PBE+D3 gives SnSiO4 [F-43m] (at 2 GPa) an atomic volume of 22.3 Å^3/atom. PBEsol gives cubic perovskite BaMoO3 (at 6 GPa) an atomic volume of 12.5 Å^3/atom. SevenNet-0 (machine-learned potential) predicts that intermetallic MgAu2 [Fd-3m] has an atomic volume of 19.7 Å^3/atom. r²SCAN gives InBN2 [R3m] an atomic volume of 10.6 Å^3/atom.